Calculated properties

## the gas-phase reaction RuBr3 + NH3 → RuBr2(NH2) + HBr
CCSD(T)//PBE0-D3(BJ) results
remark: not checked against measurements; the program warned about an electronic state; the products need a change of spin; the barrier from the reactants' complex may be much higher
enthalpy of activation at 298 K (one step, relative to separated reactants): 54.0 kJ mol⁻¹